(1 0 -1) Y2AlCrO6 surface [No. 14], terminated by 2 O, with O beneath by r²SCAN+U => surface energy σ 1.8 J m⁻²
(1 1 1) Ba2LaInSe4 surface [No. 10], Se-terminated, with Ba2LaInSe2 beneath by r²SCAN+rVV10 => surface energy σ 0.4 J m⁻²
(10-11) Nb6Zn7 surface [No. 166], terminated by half a layer of Zn, with 2 Zn beneath by r2SCAN => surface energy σ 2.2 J m⁻²
(10-14) KScO2 surface [No. 166], O-terminated, with KSc beneath by r2SCAN => surface energy σ 0.6 J m⁻²
(1 0 1) Cd2OSe surface [No. 122], terminated by half a layer of Cd, with Se beneath by r2SCAN => surface energy σ 0.5 J m⁻²
ScAu3 [Pmmn], (100) surface, ending in ScAu3 over ScAu3 by r2SCAN => surface energy σ 1.1 J m⁻²
(11-24) barium rhenium hydride surface [No. 194], terminated by half a layer of H, with H, half a layer of H, half a layer of H and BaReH beneath by r2SCAN => surface energy σ 0.4 J m⁻²
(1 1 1) C15 HoIr2 surface, terminated by half a layer of Ir, with Ho beneath by r2SCAN => surface energy σ 2.2 J m⁻²